First-principles data

crystal  case  theory  remark  electron-impact ionization rate constant (Maxwellian EEDF, T_e = 2 eV) [m³/s]  electron-impact ionization rate constant (Maxwellian EEDF, T_e = 3 eV) [m³/s]  electron-impact ionization rate constant (Maxwellian EEDF, T_e = 5 eV) [m³/s]  electron-impact ionization rate constant (Maxwellian EEDF, T_e = 10 eV) [m³/s]
gaseous MnCp(CO)(SMe2)  name: carbonyl(cyclopentadienyl)(dimethyl sulfide)manganese  binary-encounter-Bethe (BEB) theory on Hartree-Fock orbitals with an ωB97M-V threshold  not checked against measurements  1.4e-15  7.1e-15  3.6e-14  1.7e-13